First-principles data

HSE predicts that the (100) facet of InSc5N6 (space group C2/m) (6.8 Å thin film) has a calculated minimum vertical band gap of 1.932 eV. SCAN gives a free-standing 2D crystal of 24H-cadmium diiodide (3-layer) an electron affinity χ of 3.9 eV.